Task: estimate the HSE06 on r2SCAN geometries result for an O atom (bonded to 3 In and 1 Ga at 1.82 to 2.24 Å) in InGaZnO4 quenched into the amorphous state at 270 K ps⁻¹ (defect-free, quenched sample 7) (remark: such values missed their lab check; a learned potential made the glass).
Answer: ¹⁷O QCC (C_Q) -2.74 MHz

Task: estimate the r2SCAN+rVV10//rev-vdW-DF2 result for the reaction CH2CC* + O* → CHCC* + OH* on the Mo(110) surface (remark: the same calculation in rev-vdW-DF2 missed its lab check).
Answer: activation energy relative to the separately adsorbed reactants 1.47 eV